[DFT-LDA] Ba2Bi2O5 (Pnma) (remark: doubtful: it includes the strain energy of another functional's geometry): formation energy per atom = -2.2 eV per atom
[PBEsol+DMFT] Sr2PtNiO6 (R-3), Ba substituting for Sr, 1 in 6: maximum dynamically screened moment of a d shell in the paramagnetic state = 1.384 Bohr magnetons, maximum equal-time d-shell moment = 1.624 Bohr magnetons
[r2SCAN+rVV10] SrGe2Br6 (C2/m): mean nearest-neighbour (NN) distance of bromine for a coordination number of 3 = 2.895 angstrom
[BEEF-vdW] Ba₅AuAg₄ (P4/mmm, #123): density of states N(E) averaged over approximately E_F ± 0.4 eV = 0.837 states/eV per atom
[r2SCAN+SOC] SrMgCu₂ (P6₃/mmc, #194), neutral native copper interstitial, pure-element reservoirs, 32-atom supercell (remark: doubtful: it includes the strain energy of another functional's geometry): formation enthalpy = 0.8 eV
[DFT (PBEsol)] Pd₃In₂Sb (Cmcm, #63): cell volume per atom = 20 Å³ per atom
[rev-vdW-DF2] ordered PtS₀.₄Se₁.₂Te₀.₄ (P1, #1), bismuth-on-tellurium substitution (site 1 of 2), 1-in-4 replacement: density of states N(E) averaged over approximately E_F ± 0.4 eV = 0.264 states/eV per atom
[r2SCAN meta-GGA] Cs₂SnBr₄I₂ (I4/mmm, #139): cell volume per atom = 40 Å³ per atom